First-principles data

Compound, Symmetry, Case, Theory, Computed smallest direct gap [eV], observed
Mg2SiO4, P-3m1, -, LDA (VWN), 4.736, "Mg2SiO4 (forsterite, olivine, Pnma): band gap = 8.8 eV (approximate)"
Al2 As4 Sr3, "C2/c, No. 15", 0.5 GPa, HSEsol, 1.734, -
B2NAs, P-4m2, at 2.5 GPa, ωB97X, 5.594, -
K2 Na2 Te4 Ti1, "C222, No. 21", -, HSE06, 2.191, -
KAlSe2, R-3m, -, AM05, 2.115, -
Ca1 O3 Sn1, "R-3, No. 148", -, HSE06, 5.098, -
BaScGeF, P4/nmm, "+2% biaxial strain in the (110) plane, other dimensions held", HSE06, 1.395, -
Cu4TiTe4, I-42m, at 2 GPa, PBEsol, 1.168, -
GaTaO4, F-43m, -, HSE06, 6.371, -
C2 Li1 N3, "Cmcm, No. 63", -, SOGGA, 4.195, -
Cu2 O1, "Pn-3m, No. 224", uniaxially strained by -3% along [110], HSE06, 2.008, unstrained Cu2 O1 (Pn-3m): band gap = 2.1 eV (direct)
ordered Mg0.5Cd0.5S, "R3m, No. 160", -1.5% (0001) biaxial strain, WC, 1.750, -